First-principles data

crystal & system & functional & remark & result \\
\hline
amorphous InGaZnO$_4$ quenched at 270 K/ps & O atom (of a hydroxyl; neighbours Ga at 2.02 Å (which has 5 O), Zn at 2.07 Å (5 O), In at 2.23 Å (5 O); H at 0.974 Å; 0.97 Å from the defect) at interstitial H (charge +1; as a hydroxyl; nearest metals Zn at 2.6 Å, Ga at 2.7 Å, In at 2.7 Å, Zn at 2.7 Å and Zn at 2.8 Å) & LAK with a full core hole on r2SCAN geometries & such values missed their lab check; a learned potential made the glass & O K-edge absorption onset shift relative to the same atom without the defect 1.94 eV; ΔE$_{centroid}$ (O K-edge XAS, relative to the same atom without the defect) 1.26 eV \\
a-SiO$_2$ with a surface OH coverage of 4.1 per nm² & (1,3-cyclohexadiene)(p-cymene)ruthenium adsorbed, slab cell with a surface area of 1.45 nm² & ωB97M-V//r2SCAN+rVV10 & not checked against measurements; one patch of a glass that a learned potential made; the slab has a lower form & ΔE$_{ads}$ for the molecularly adsorbed state (negative = stable) -1.41 eV \\